Formula & Symmetry & System & Theory & Remark & Result \\
\hline
triclinic ordered TaW0.5Mo0.5Se4 & P1, triclinic & - & r2SCAN+rVV10 & - & length of lattice vector a 3.380 Å; b 5.869 Å; lattice parameter c 13.38 Å \\
hexagonal ZnNaP & P63/mmc, hexagonal & - & r2SCAN meta-GGA & - & length of lattice vector a 4.007 Å; lattice parameter c 8.583 Å \\
tetragonal Ga2TiMg & P4/mmm, tetragonal & - & r2SCAN meta-GGA & - & length of lattice vector a 4.077 Å; lattice parameter c 3.891 Å \\
trigonal Al8LaMg3 & P3m1, trigonal & Ge incorporated on the Al sublattice (Ge_Al) (site 1 of 4), 4.17% Ge doping & r2SCAN meta-GGA & doubtful: differences from other cells or methods may come from unequal k-meshes, smearings or other settings & length of lattice vector a 5.538 Å; lattice parameter c 8.814 Å; doped-site bond distance d_avg, averaged over the 6 nearest neighbours 2.705 Å \\
orthorhombic ZnBeI4 & I222, orthorhombic & - & HSE06+D3 & - & length of lattice vector a 6.294 Å; b 6.435 Å; lattice parameter c 11.63 Å \\
SrB2S4 & Cc & Bi substituting for S (site 2 of 4), 1 in 24 & HSE06 hybrid DFT & - & length of lattice vector a 6.631 Å; b 15.23 Å; lattice parameter c 6.187 Å; doped-site bond distance d_avg, averaged over the 2 nearest neighbours 2.337 Å; per-atom volume change ΔV/V0 3.744 % \\
trigonal Hf5Si3 & P-31m, trigonal & Pd incorporated on the Hf sublattice (Pd_Hf) (15-fold site), 1 out of 30 & r2SCAN meta-GGA & - & length of lattice vector a 7.838 Å; lattice parameter c 5.506 Å; doped-site bond distance d_avg, averaged over the 15 nearest neighbours 3.170 Å; per-atom volume change ΔV/V0 -0.469 % \\
rhombohedral La8As3PSe4 & R-3m, rhombohedral & Cl incorporated on the Se sublattice (Cl_Se) (site 1 of 2), 1 out of 8 & r2SCAN meta-GGA & - & length of lattice vector a 8.657 Å; lattice parameter c 21.34 Å; doped-site bond distance d_avg, averaged over the 6 nearest neighbours 3.199 Å; per-atom volume change ΔV/V0 -0.269 % \\